DFT results

formula, symmetry, case, method, result
TaS2, R-3m, -2% uniaxial strain along [11-20], r2SCAN+rVV10, density of states within about 0.2 eV of the Fermi energy 0.477 states/eV per atom; ⟨vF⟩ 5.545 10⁵ m/s
MoCu3RuNi3, "Cm, monoclinic", -, GGA-PBEsol, density of states within about 0.4 eV of the Fermi energy 1.001 states/eV per atom; energy relative to the Pmm2 ordering -64.63 meV atom⁻¹
Y2Mn3RuSi4, "P-4m2, tetragonal", -, r²SCAN, net spin moment 0.7 μ_B/atom
Co2AlSn2, P-3m1, +2% biaxial strain in the (10-10) plane, PET-OMAD-S (machine-learned potential), ΔE vs. the undeformed cell 8.485 meV atom⁻¹; average in-plane stress (tensile positive) 4.354 GPa